Computed values

Ti6N2O in P-31m, trigonal, neutral titanium vacancy (VTi), 27-atom cell, μi = μi(pure element) by GGA-PBEsol -> defect formation energy 3.6 eV
Ta4B3Sn in P6_3/mmc, hexagonal, neutral tantalum vacancy (VTa) (6-fold site), 48-atom cell, μi = μi(pure element) by SevenNet-0 (machine-learned potential) -> defect formation energy 5.0 eV
Ca3Au8Sn3 in P-1, triclinic, neutral tin-on-calcium antisite defect (SnCa) (next to 12 Au and 4 Sn), 28-atom cell, μi = μi(pure element) by SevenNet-0 (machine-learned potential) -> defect formation energy 2.2 eV
Cs2NaAlF6 in Fm-3m, neutral F vacancy, 40-atom cell, from the pure elements by r²SCAN -> defect formation energy 7.0 eV
Ca3Mg4La in P4/mmm, tetragonal, neutral lanthanum-on-magnesium antisite defect (LaMg) (next to 4 Ca and 4 La), 32-atom cell, μi = μi(pure element) by optB88-vdW (remark: doubtful: it includes the strain energy of another functional's geometry) -> defect formation energy 0.6 eV
ordered Ga1.5Al0.5NP in P1, triclinic, neutral aluminum vacancy (VAl) (4-fold site), 32-atom cell, μi = μi(pure element) by rev-vdW-DF2 (remark: doubtful: it includes the strain energy of another functional's geometry) -> defect formation energy 2.4 eV
Li2CaPbCl6 in R3, neutral Pb-on-Li antisite (site 2 of 2), 30-atom cell, from the pure elements by HSE06 -> defect formation energy 3.6 eV
Cs3Ag3P2 in R-3m, rhombohedral, neutral phosphorus vacancy (VP), 32-atom cell, μi = μi(pure element) by GGA-PBEsol -> defect formation energy 2.4 eV
caesium hexachloroosmate(IV) in Fm-3m, cubic, neutral osmium vacancy (VOs), 36-atom cell, μi = μi(pure element) by GGA-PBEsol -> defect formation energy 4.7 eV
Hf4O in Pm-3m, cubic, neutral oxygen self-interstitial (O_i), supercell size: 40 atoms, chemical potential limit: Hf-rich by PET-OMAD-S (machine-learned potential) -> defect formation energy 0.8 eV
ordered Sr2PCl0.5Br0.5 in P2/m, monoclinic, neutral phosphorus vacancy (VP) (site 2 of 2), 32-atom cell, μi = μi(pure element) by r²SCAN -> defect formation energy 4.3 eV
NbPd6Sn in P4/mmm, tetragonal, neutral palladium vacancy (VPd) (next to 2 Nb, 8 Pd and 2 Sn), 32-atom cell, μi = μi(pure element) by r²SCAN -> defect formation energy 1.8 eV